Simulation summary

A surface Ge atom (bonded to 3 Ge, and to C of the adsorbate; 0.6 Å below the adsorbate-free surface's top heavy atom) beside intact adsorbed CF3COOH on bare Ge(100) slab with p(2×2) dimer buckling (adsorbed at a surface density of 0.78 × 10¹⁴ per cm²) was studied in HSE06 ΔSCF on r2SCAN+rVV10 geometries (remark: a 3p hole stands in for the 3d one), where its core-level Ge 3d5/2 binding energy (from the vacuum level of the adsorbate-free surface, calibrated to one measured line) equals 33.83 eV and its core-level Ge 3d5/2 binding-energy shift (relative to the substrate's own line) equals 0.01 eV.